The reaction GeCl4(g) + H* → GeCl3* + HCl(g) (exchange with a surface group; the two bonds swap partners) at a surface Si atom on hydrogen-covered (110) surface of silicon (simulation box cross-sectional area: 1.25 nm2) was studied in r2SCAN+rVV10 (remark: its k-points omit Γ, so the gap may be too wide), where its vacuum-referenced LUMO level of the slab after the step and desorption of any gaseous product equals -3.94 eV.